Q: What does DFT-HSE06 give for MgCaGe (P4/nmm)?
A: The calculated electronic band gap is 0.48 eV.

Task: estimate the DFT-HSE06 result for In₂Ga₃P₂Bi₃ (R3m).
Answer: calculated electronic band gap 0.00 eV